{"formula": "MoTa4Ti", "sg": "C2/m, #12", "case": "+1.5% uniaxial deformation along [100], cell otherwise fixed", "xc": "PBEsol", "remark": "without LO-TO splitting", "highest zone-center phonon [cm⁻¹]": 236}
{"formula": "B2 ruthenium monoaluminide", "xc": "LAK", "density of states within about 0.4 eV of the Fermi level [states/eV per atom]": 0.742}
{"formula": "AlInPSb", "sg": "P2221, #17", "xc": "rev-vdW-DF2", "volume [Å³ per atom]": 27.6}
{"formula": "Al2Pd", "sg": "Fm-3m, #225", "xc": "PET-OMAD-S (machine-learned potential)", "shear modulus (Hill average) [GPa]": 44.61, "Young's modulus (Hill average) [GPa]": 119.3, "elastic constant C11 [GPa]": 170.7, "elastic constant C12 [GPa]": 97.45, "elastic constant C44 [GPa]": 50.92, "Poisson's ratio (Hill average)": 0.337}